{"compound": "hydroxylated monoclinic HfO2(-111), with 2.3 terminal OH, 2.3 bridging OH and 2.3 H2O per nm²", "system": "O atom (in C5HF6O2; bonded to C, and to Hf of the surface) of reacted hexafluoroacetylacetone (enol) (split into C5HF6O2 (on Hf) and H (on O)), coverage 0.76 per nm²", "method": "r²SCAN ΔSCF on r²SCAN+rVV10 geometries", "remark": "not checked against measurements; other products may be lower", "core-level O 1s binding-energy shift relative to O bonded to C in gaseous Hhfac [eV]": -1.91, "initial-state part of the O 1s shift (relative to O bonded to C in gaseous Hhfac) [eV]": -0.63, "O 1s CLS, final-state (screening) term, relative to O bonded to C in gaseous Hhfac [eV]": -1.28}
{"compound": "amorphous InGaZnO4 capped with amorphous SiO2", "system": "O atom (bonded to 1 Si at 1.59 Å and 1 Zn at 1.88 Å with an angle of 134°; 1.7 Å from the defect's centre; 0.7 Å into the amorphous InGaZnO4 from the interface) at interstitial H (charge +1; 2.5 Å into the amorphous InGaZnO4 from the interface) in a stack", "method": "PBEsol ΔSCF on HSE06 geometries", "remark": "atoms' shifts narrowly missed their lab check; one small model of the interface", "XPS binding-energy shift of O 1s from the same atom's defect-free value [eV]": 0.51, "contribution of initial-state effects to the oxygen 1s XPS shift compared with the same atom without the defect [eV]": 0.63, "core-hole screening contribution to the O 1s shift with respect to the same atom in the absence of the defect [eV]": -0.12}
{"compound": "h-boron nitride", "space_group": "P63/mmc", "system": "O replacing N neighboring O replacing N (O_N–O_N), at the measured lattice, charge 0, atom: O with 2 B at 1.36 to 1.40 Å, part of the defect", "method": "r²SCAN ΔSCF", "remark": "such values missed their lab check", "O 1s core-level shift with respect to O_N in the +1 charge state [eV]": -4.19, "initial-state contribution to the O 1s core-level shift relative to substitutional O on the N site in charge state +1 [eV]": -4.14, "final-state contribution to the O 1s core-level shift relative to O on the N site in charge state +1 [eV]": -0.05}
{"compound": "amorphous In3GaZn2O8 capped with amorphous Al2O3", "system": "O atom (bonded to 1 Al at 1.86 Å and 2 In at 2.02 to 2.15 Å; 4.6 Å from the defect's centre; 0.6 Å into the amorphous In3GaZn2O8 from the interface) at an O vacancy (charge 0; 1.2 Å into the amorphous Al2O3 from the interface) in a stack", "method": "HSE06 ΔSCF", "remark": "atoms' shifts narrowly missed their lab check; one small model of the interface", "O 1s BE shift (reference: mean peak position inside the amorphous In3GaZn2O8, defect absent) [eV]": -0.41}
{"compound": "amorphous SiO2 with a surface fluorine density of 4.1 nm⁻²", "system": "O atom (bonded to C and Hf, and to Si of the surface) of intact adsorbed Hf(MeCp)2Me(OMe), coverage 0.69 per nm²", "method": "HSE06 ΔSCF on r²SCAN+rVV10 geometries", "remark": "not checked against measurements; one small patch, and a learned potential made the glass; the surface is metastable, as it has a lower form; partly dissociated, with a bond stretched by over 18%", "core-level O 1s binding-energy shift (relative to O bonded to C and Hf in gaseous Hf(MeCp)2Me(OMe)) [eV]": 2.26}
{"compound": "Al0.25Ga0.75N with SiO2 films on its polar faces", "system": "O atom (bonded to 1 Si at 1.60 Å and 1 Ga at 1.81 Å with an angle of 120°; 3.1 Å from the defect's centre; 0.9 Å into the amorphous SiO2 from the interface at the metal face (0001) of Al0.25Ga0.75N) at a Ga dangling bond (backed by three N) (charge 0; spin moment 1 μB; 0.5 Å into the Al0.25Ga0.75N from the interface at the metal face (0001) of Al0.25Ga0.75N) in a stack", "method": "HSE06 ΔSCF", "remark": "atoms' shifts narrowly missed their lab check; one small model of the interface; the mean of any spin-split line", "O 1s BE shift (reference: mean peak position inside the amorphous SiO2, defect absent) [eV]": -1.64}
{"compound": "SiO2 on Si0.75Ge0.25(001) strained to Si", "system": "O atom (bonded to 2 Si at 1.64 to 1.66 Å with an angle of 161°; 2.6 Å from the defect's centre; 2.9 Å into the amorphous SiO2 from the interface) at an O vacancy (charge 0; 2.2 Å into the amorphous SiO2 from the interface) in a stack", "method": "r²SCAN ΔSCF on HSE06 geometries", "remark": "atoms' shifts narrowly missed their lab check; one small model of the interface; the alloy is an ordered stand-in", "O 1s BE shift (reference: mean peak position inside the amorphous SiO2, defect absent) [eV]": -0.23}
{"compound": "amorphous Al2O3 capped with amorphous ZrO2", "system": "O atom (bonded to 1 Al at 1.96 Å and 2 Zr at 1.99 to 2.13 Å; 2.3 Å from the defect's centre; 0.9 Å into the amorphous ZrO2 from the interface) at an O vacancy (charge 0; 1.1 Å into the amorphous Al2O3 from the interface) in a stack", "method": "r²SCAN ΔSCF on HSE06 geometries", "remark": "atoms' shifts narrowly missed their lab check; one small model of the interface", "O 1s BE shift (reference: mean peak position inside the amorphous ZrO2, defect absent) [eV]": -0.20}
{"compound": "amorphous oxide with a metal composition of In:Ga:Zn = 3:2:1", "system": "O atom (neighbours Ga at 1.84 Å (which has 4 O), Ga at 1.92 Å (5 O), In at 2.08 Å (6 O)), defect-free, quenched sample 3", "method": "LAK ΔSCF on r²SCAN geometries", "remark": "not checked against measurements; a learned potential made the glass", "XPS chemical shift ΔE_b of the O 1s level relative to its mean in the defect-free film [eV]": -0.29}
{"compound": "amorphous InGaO_x (In/Ga = 1/2)", "system": "O atom (neighbours Ga at 1.81 Å (which has 4 O), Ga at 1.83 Å (4 O), Ga at 2.04 Å (4 O); 2.42 Å from the defect) at an O vacancy holding two H (charge 0; as two H on metals; the missing O was bonded to 1 In and 2 Ga; nearest metals Ga at 2.0 Å, Ga at 2.2 Å, In at 2.3 Å, Ga at 2.8 Å and Ga at 3.5 Å)", "method": "HSE06 ΔSCF on r²SCAN geometries", "remark": "not checked against measurements; a learned potential made the glass", "XPS chemical shift ΔE_b of the O 1s level relative to its mean in the defect-free film [eV]": 0.06}
{"compound": "amorphous In-Ga-Zn oxide (In:Ga:Zn = 1:1:2)", "system": "O atom (of a hydroxyl; neighbours Zn at 1.90 Å (which has 4 O), Zn at 2.06 Å (4 O), In at 2.32 Å (6 O); H at 1.008 Å; 1.01 Å from the defect) at interstitial H (charge +1; as a hydroxyl; nearest metals Zn at 2.4 Å, Zn at 2.6 Å, Zn at 2.8 Å, Ga at 2.9 Å and In at 3.0 Å)", "method": "HSE06 ΔSCF on r²SCAN geometries", "remark": "a learned potential made the glass; includes a lasting rearrangement of the glass; without the cell's charged background, about 0.2 eV higher per unit of positive charge", "XPS chemical shift ΔE_b of the O 1s level relative to its mean in the defect-free film [eV]": 1.51}
{"compound": "β-Si3N4(0001) with 6.0 NH2 and 6.0 NH per nm²", "system": "O atom (in a molecule with no bond to the surface; bonded to C; one of 6 alike) of intact adsorbed dicobalt hexacarbonyl tert-butylacetylene, coverage 0.67 per nm²", "method": "PBEsol ΔSCF on r²SCAN+rVV10 geometries", "remark": "not checked against measurements; less sure, as electrons probably drifted into a level that the hole pulls down", "core-level O 1s binding-energy shift (relative to O bonded to C in gaseous CCTBA) [eV]": -1.04}
{"compound": "alpha-alumina", "space_group": "R-3c", "system": "Ga replacing Al neighboring La replacing Al (Ga_Al–La_Al), charge 0, atom: O with 3 Al at 1.83 to 1.94 Å and 1 La at 2.49 Å, 2.5 Å from the defect", "method": "HSE06 ΔSCF on r²SCAN geometries", "remark": "such values missed their lab check", "E_B(O 1s) − E_B(O 1s, perfect crystal) [eV]": -0.59}
{"compound": "HfO2/SiO2 on Si(001) (model 2)", "system": "O atom (bonded to 2 Si at 1.63 to 1.64 Å with an angle of 151°; 2.0 Å from the defect's centre; 0.1 Å into the Si from the Si/SiO2 interface at the channel's lower face) at a Si dangling bond (backed by two Si and one O) with added F (charge 0; at the Si/SiO2 interface at the channel's lower face) in a stack", "method": "HSE06 ΔSCF", "remark": "atoms' shifts narrowly missed their lab check; one small model of the interface; includes this model's interface dipole", "ΔE_B(O 1s) relative to the average inside the defect-free amorphous SiO2 on the upper channel surface [eV]": -1.29}
{"compound": "NH2- and H-passivated Si(100)-2×1 (one of each per dimer, NH2 lining one side of the row and H the other)", "system": "O atom (in CO2; bonded to C, and to Si of the surface) of reacted CO2 (inserted into a surface Si-Si bond), coverage 0.85 per nm²", "method": "HSE06 ΔSCF on r²SCAN+rVV10 geometries", "remark": "not checked against measurements; other products may be lower", "O 1s core-level shift (CLS) from the line of O bound to C in gas-phase CO2 [eV]": -5.21}
{"compound": "2×1-reconstructed Ge(100) slab with both atoms of every dimer singly H-terminated", "system": "O atom (in Cl2MoO2; bonded to Mo) of reacted MoO2Cl2 (inserted into a surface Ge-Ge bond), coverage 0.78 per nm²", "method": "PBEsol ΔSCF on r²SCAN+rVV10 geometries", "remark": "not checked against measurements; other products may be lower; less sure, as electrons probably drifted into a level that the hole pulls down", "O 1s core-level shift (CLS) from the line of O bound to Mo in gas-phase MoO2Cl2 [eV]": -2.86}